At the HSE06 on r2SCAN geometries level, an O atom (bonded to 2 In and 1 Zn; 2.47 Å from the defect) at an O vacancy holding one H (charge -1; as H on metal; the missing O was bonded to 3 In and 1 Zn; nearest metals In at 1.7 Å, Zn at 2.0 Å, In at 2.5 Å, In at 2.7 Å and In at 2.8 Å) in a-InGaZnO4 (low density, 5.53 g/cc) (remark: such values missed their lab check; a learned potential made the glass; it may ionize in a larger cell; metals trap two of the electrons, and in HSE06 such forms are almost never as stable as charge +1) shows a ¹⁷O NMR quadrupolar coupling parameter C_Q of 4.29 MHz.